transition-state theory on r2SCAN+rVV10 run on bare (111) face of copper, reaction Cu-[C4H11Si]* + HfCl4 → Cu-HfCl3* + [C4H11Si]Cl at a full inhibitor layer of butylsilane (bound by SiH3(nBu) → SiC4H11* + ½ H2; 6.1 per nm²), 10 Pa gas pressure, 1.48 nm² cell (remark: not checked against measurements; a surface atom is drawn up, over an unknown barrier; from a constrained structure, not a true saddle; the final products' energy is unknown; with estimated vibrations) finished: log10 of the net rate per site in s⁻¹, ignoring competing reactions (150 °C) = -76.8, log10 of the net rate per site in s⁻¹, ignoring competing reactions (250 °C) = -62.1, log10 of the net rate per site in s⁻¹, ignoring competing reactions (350 °C) = -52.1
r2SCAN+rVV10 run on clean TiN(100), reaction [C3H3N2]* + Ru(EtCp)2 → EtCp* + [C3H3N2]Ru(EtCp)* (Ru(EtCp)2 = bis(ethylcyclopentadienyl)ruthenium) at a full inhibitor layer of imidazole (bound by imidazole → C3H3N2* + ½ H2; 3.9 per nm²), less one molecule per cell,, lateral cell area: 1.78 nm² (remark: not checked against measurements; a lower path may exist; from a constrained structure, not a true saddle; the constraint may raise the top) finished: transition-state energy (relative to the separated reactants) = 0.29 eV, activation barrier (from the adsorbed state) = 1.69 eV
transition-state theory on HSE06-D3(BJ)//r2SCAN+rVV10 run on Mo(cht)(CO)2*-decorated amorphous HfO2 (6.7 OH per nm²), made by Mo(cht)(CO)3 → Mo(cht)(CO)2* + CO, reaction Mo(cht)(CO)2* + H2 → MoH(CO)2(cht·H)*, 10 Pa gas pressure, 1.19 nm² cell (remark: not checked against measurements; a barrierless path may exist; a lower path may exist; one patch of a glass that a learned potential made; the precursor's own reaction is doubtful; the product can fall back, so it assumes a further step that takes 1 s; the reference surface relaxed to a lower form; the saddle may be that of another motion; the surface rearranged as it relaxed) finished: log10 of the net rate per site in s⁻¹, ignoring competing reactions (150 °C) = -14.0, log10 of the net rate per site in s⁻¹, ignoring competing reactions (250 °C) = -13.3, log10 of the net rate per site in s⁻¹, ignoring competing reactions (350 °C) = -12.9, log10 of the net rate per site in s⁻¹, ignoring competing reactions (450 °C) = -12.6
transition-state theory on optB88-vdW//r2SCAN+rVV10 run on amorphous SiO2 with 4.1 OH/nm², reaction O-[C3H9Si]* + SiH2I2 → O-SiH2I* + [C3H9Si]I at a full inhibitor layer of (dimethylamino)trimethylsilane (bound by SiMe3(NMe2) + H* → SiC3H9* + C2H7N; 2.8 per nm²), 10 Pa gas pressure, 1.45 nm² cell (remark: not checked against measurements; one patch of a glass that a learned potential made; the slab has a lower form; with estimated vibrations) finished: log10 of the net rate per site in s⁻¹, ignoring competing reactions (250 °C) = -17.6, log10 of the net rate per site in s⁻¹, ignoring competing reactions (400 °C) = -13.9, log10 of the net rate per site in s⁻¹, ignoring competing reactions (550 °C) = -11.5
transition-state theory on optB88-vdW//r2SCAN+rVV10 run on bare Ru(10-10), reaction Hf(NMe2)4 → Hf(NMe2)3* + NMe2* (Hf(NMe2)4 = tetrakis(dimethylamido)hafnium), 0.92 nm² cell, gas at 10 Pa (remark: r2SCAN+rVV10 missed its lab check on sticking probabilities; crowded by its periodic images; its electronic state is in doubt; r2SCAN+rVV10's magnetism here may be an artefact; the product can fall back, so it assumes a further step that takes 1 s; with estimated vibrations) finished: log10 of the net rate per site in s⁻¹, ignoring competing reactions (150 °C) = -0.5, log10 of the net rate per site in s⁻¹, ignoring competing reactions (250 °C) = -0.4, log10 of the net rate per site in s⁻¹, ignoring competing reactions (350 °C) = -0.3, log10 of the net rate per site in s⁻¹, ignoring competing reactions (450 °C) = -0.3
transition-state theory on optB88-vdW//r2SCAN+rVV10 run on β-Si3N4(0001) with 6.0 OH and 6.0 NH per nm², carrying the product of O-H* + Mo(C6H6)2 → O-Mo(C6H6)(C6H6·H)*, H2 adsorbed, 10 Pa gas pressure, 1.50 nm² cell (remark: not checked against measurements; the slab has a lower form) finished: log10 of the equilibrium fractional coverage by the intact molecule, ignoring reactions (250 °C) = -7.4
transition-state theory on r2SCAN+rVV10 run on bare TaN(100) (cubic, distorted), reaction hexyne → C6H9* + H* (by C-H scission, with the H going to the surface's N; hexyne = 3-hexyne), 10 Pa gas pressure, 1.54 nm² cell (remark: this method missed its lab check on sticking probabilities; a structure isn't fully relaxed; other bonds change too; the ideal slab's distortion is peculiar to this cell; the product can fall back, so it assumes a further step that takes 1 s; with estimated vibrations) finished: log10 of the net rate per site in s⁻¹, ignoring competing reactions (150 °C) = -3.5, log10 of the net rate per site in s⁻¹, ignoring competing reactions (250 °C) = -2.5, log10 of the net rate per site in s⁻¹, ignoring competing reactions (350 °C) = -2.4, log10 of the net rate per site in s⁻¹, ignoring competing reactions (450 °C) = -2.2
optB88-vdW//r2SCAN+rVV10 run on bare (110) face of tungsten, reaction Hf(OtBu)4 → Hf(OtBu)3* + OtBu* (Hf(OtBu)4 = tetrakis(tert-butoxo)hafnium) at a full inhibitor layer of butanethiol (bound by BuSH → C4H9S* + ½ H2; 6.1 per nm²), less one molecule per cell,, lateral cell area: 1.48 nm² (remark: not checked against measurements; a surface atom is drawn up, over an unknown barrier; from a constrained structure, not a true saddle; the reference layer relaxed to a lower form) finished: transition-state energy (relative to the separated reactants) = 5.35 eV, activation barrier (from the adsorbed state) = 6.69 eV, shift of the transition-state energy by the inhibitor (inhibited less uninhibited surface, each at its best site) = 7.77 eV
transition-state theory on r2SCAN+rVV10 run on bare (110) face of molybdenum, reaction Mo(cht)(CO)3 → Mo(cht)(CO)2* + CO* (Mo(cht)(CO)3 = tricarbonyl(cycloheptatriene)molybdenum) at a full inhibitor layer of acetic acid (bound by AcOH → C2H3O* + O* + ½ H2; 3.9 per nm²), 10 Pa gas pressure, 1.54 nm² cell (remark: not checked against measurements; a spectator ligand has slipped on or left its metal; a structure isn't fully relaxed; from a constrained structure, not a true saddle; the top may be a constrained point on the way into the layer; with estimated vibrations) finished: log10 of the reverse rate constant in s⁻¹ (250 °C) = 2.5
transition-state theory on optB88-vdW//r2SCAN+rVV10 run on clean TiC(100), reaction Ru(dmbd)(CO)3 → Ru(dmbd)(CO)2* + CO* (Ru(dmbd)(CO)3 = tricarbonyl(2,3-dimethylbutadiene)ruthenium), 10 Pa gas pressure, 1.21 nm² cell (remark: r2SCAN+rVV10 missed its lab check on sticking probabilities) finished: Arrhenius activation energy of the reaction from the adsorbed state (250 °C) = 0.92 eV, log10 of the rate constant of the reaction from the adsorbed state in s⁻¹ (250 °C) = 5.4, log10 of the reverse rate constant in s⁻¹ (250 °C) = 1.6, log10 of the forward rate per site in s⁻¹, ignoring the reverse reaction (250 °C) = 4.0
transition-state theory on rev-vdW-DF2//r2SCAN+rVV10 run on amorphous Al2O3 with 7.2 OH per nm², MoOF4 adsorbed on a full inhibitor layer of acetylacetone (enol) (bound by Hacac + OH* → C5H7O2* + H2O; 3.6 per nm²), less one molecule per cell,, 1.11 nm² cell (remark: not checked against measurements; one patch of a glass that a learned potential made; the slab has a lower form; with estimated vibrations) finished: log10 of the rate constant of molecular desorption in s⁻¹ (250 °C) = 8.9, log10 of the rate constant of molecular desorption in s⁻¹ (400 °C) = 10.9, log10 of the rate constant of molecular desorption in s⁻¹ (550 °C) = 12.1
transition-state theory on optB88-vdW//r2SCAN+rVV10 run on Si(100)-(2×1), with one H on each dimer atom, carrying the product of Si-H* + Mo(NMe2)4 → Si-Mo(NMe2)3* + HNMe2, reaction Mo(NMe2)3* + H2 → MoH(NMe2)2* + HNMe2, 1.18 nm² cell, gas at 10 Pa (remark: not checked against measurements; a lower path may exist; the precursor's own reaction is doubtful) finished: Arrhenius activation energy of the reaction from the adsorbed state (250 °C) = 1.11 eV, log10 of the rate constant of the reaction from the adsorbed state in s⁻¹ (250 °C) = 3.1, log10 of the reverse rate constant in s⁻¹ (250 °C) = 8.8, log10 of the reaction probability per collision (250 °C) = -11.7
r2SCAN+rVV10 run on pristine NiSi(010) in the Pnma setting, where b is the smallest lattice parameter, reaction HfCp(NMe2)3 → Hf(C5H5)(NMe2)2* + NMe2* (with further changes of bonds; HfCp(NMe2)3 = (cyclopentadienyl)tris(dimethylamido)hafnium), lateral cell area: 1.13 nm² (remark: this method missed its lab check on barriers; crowded by its periodic images; the slab has a lower form) finished: activation barrier (from the adsorbed state) = 0.14 eV, transition-state energy (relative to the separated reactants) = -2.18 eV
transition-state theory on r2SCAN+rVV10 (no better than guessing on published processes) run on clean Mo(110) vs. amorphous HfO2 with 6.7 OH/nm², initial uptake of tetrakis(dimethylamido)molybdenum with no inhibitor, p_precursor = 10 Pa (remark: this method missed its lab check on sticking probabilities; first steps on ideal surfaces, not a film's selectivity; one patch of a glass that a learned potential made; this approach missed its lab check on selectivity; uptake on Mo(110) may be too high) finished: log10 of the uptake rate on Mo(110) over that on HfO2 (150 °C) = 0.0, log10 of the uptake rate on Mo(110) over that on HfO2 (250 °C) = 0.0, log10 of the uptake rate on Mo(110) over that on HfO2 (350 °C) = 0.2
transition-state theory on r2SCAN+rVV10 run on hydroxylated (0001) surface of wurtzite ZnO with 5.6 bridging OH groups per nm², reaction HfCl4 → HfCl3* + Cl* at a full inhibitor layer of butanethiol (bound by BuSH + OH* → C4H9S* + H2O; 5.5 per nm²), 10 Pa gas pressure, 1.44 nm² cell (remark: not checked against measurements; a higher saddle may lie on the way; an unconfirmed saddle; other bonds change too; the polar slab has an unscreened field; with estimated vibrations) finished: log10 of the prefactor of the reaction from the adsorbed state in s⁻¹ (250 °C) = 11.3, log10 of the rate constant of the reaction from the adsorbed state in s⁻¹ (250 °C) = -10.1
r2SCAN+rVV10 run on amorphous MoO3 with 4.1 OH per nm² (a model of molybdenum's native oxide), carrying the product of O-H* + Mo(NtBu)2(NMe2)2 → O-Mo(NtBu)2(NMe2)* + HNMe2, reaction Mo(NtBu)2(NMe2)* + H2 → MoH(NtBu)2* + HNMe2, 1.46 nm² cell (remark: not checked against measurements; one patch of a glass that a learned potential made) finished: reaction energy (from the separated reactants to the separated products) = 0.87 eV